Within PBEsol at r2SCAN's lattice, a pair made of Li incorporated on the Ga sublattice and N incorporated on the O sublattice in beta-Ga2O3 (defect charge +3, Ga site with CN = 4 and O site with CN = 3, C1 point symmetry) is found to have a mean distance from N to 2 O neighbours (for the defect's N) of 1.252 Å and a bond length Li-O (the shortest at the defect) of 1.730 Å.
A pair made of N incorporated on the O sublattice and Sr incorporated on the La sublattice in A-La2O3 (charge +3, 4-fold O site, C1 site symmetry slightly distorted from Cs) was studied in PBEsol at r2SCAN's lattice, where its mean distance from N to 2 O neighbours (for the defect's N) equals 1.362 Å.